First-principles data

compound & symmetry & system & experiment & functional & result \\
\hline
Fe₂O₃ & No. 167 & - & Fe2O3 (maghemite (γ)): saturation moment per atom = 0.472 μB (0 K) & LDA & net magnetization 0.40 μ_B/atom \\
GeSb & No. 225 & (0 0 1) surface plane, 8.6 Å slab & - & PBEsol & DOS near EF (about ±0.2 eV) 0.500 states/eV per atom \\